Simulation summary

Q: What does HSE06 give for CdInPSe (R3m)?
A: The calculated band gap is 1.31 eV.